We ran DD-PBE0 on HSE06 geometries on Ag on Si's site next to interstitial H in diamond cubic Si (Fd-3m) (charge -1, spin 1/2, about Cs symmetry, nucleus: Si with 4 Si at 2.36 to 2.37 Å, 2.36 Å from the atom with the most spin, mean of 2 alike) (remark: not fully relaxed; the isotropic part lacks core polarization) and found that its isotropic ²⁹Si hyperfine coupling a is -15.7 MHz and its axial ²⁹Si hyperfine coupling b (A∥ = a + 2b) is -3.60 MHz.

When the point defect Ti_{Si} in 4H-silicon carbide (P6_3mc) (4H polytype, charge -1, spin 1/2, on the quasi-cubic site of Si, about C1 symmetry, nucleus: Si with 4 C at 1.83 to 1.90 Å, 3.13 Å from the atom with the most spin) is calculated with r2SCAN on HSE06 geometries (remark: not fully relaxed; sensitive to the k-mesh; rough, as it's sensitive to the k-mesh; the isotropic part lacks core polarization), the isotropic ²⁹Si hyperfine coupling a is -37.9 MHz and the axial ²⁹Si hyperfine coupling b (A∥ = a + 2b) is -1.24 MHz.